Crystal  Symmetry  System  Method  Result
AgZnVO4  I-4  +0.8% biaxial strain in the (100) plane  GGA-PBEsol  lowest optical phonon at the zone centre (negative if imaginary) 56.95 cm⁻¹
NaAuPbSe2  P2/c  -  revTPSS  calculated smallest direct gap 1.605 eV